First-principles data

According to RPBE//rev-vdW-DF2, an adlayer of acac on Al/Cu-terminated η2-CuAl(001) (axes b < c < a) (1.23 nm² cell, acac: acetylacetonate) (remark: not checked against measurements; the surface itself rearranges; at best metastable in rev-vdW-DF2; the program warned about an electronic state; may be far too high, as forms that rebuild the surface were set aside) has a mean energy of formation per adspecies at a surface density of 4.9 nm⁻², relative to CH4(g), H2O(g) and H2(g) of 6.87 eV.
According to r2SCAN+rVV10//rev-vdW-DF2, an adlayer of CuCp on Al/Cu-terminated θ-CuAl2(101) (1.41 nm² surface supercell) (remark: not checked against measurements; at best metastable in rev-vdW-DF2) has an E_form per adsorbate (mean, 2.8 nm⁻², reference states Cu(s), CH4(g), H2(g)) of 5.91 eV.